[r2SCAN] S on N's site with added H near the interface of SiO2 on the polar faces of GaN, 3.9 Å deep in GaN, interface 1, Ga-face (0001) GaN/SiO2 (remark: one site in one model; not checked against measurements): energy gained by binding H, relative to interstitial H 4.8 Å into GaN, for E_F at the GaN valence-band edge = -0.05 eV, binding energy (positive if bound) relative to interstitial H 4.8 Å into the GaN, Fermi level at mid-gap of GaN = -0.05 eV, energy gained by moving H from an interstitial site 4.8 Å into GaN to the bound site, E_F at the conduction-band edge of GaN = 0.33 eV